Computed values

Compound, Space group, Functional, a-axis lattice constant [Å], Lattice parameter c [Å], Mass per unit volume [g cm⁻³], Mean nearest-neighbour distance [Å], Mean separation ⟨d⟩ between platinum and its 8 closest neighbors [Å]
Sc3Pt2, No. 164, r2SCAN meta-GGA, 4.565, 5.621, 8.593, 2.770, 2.806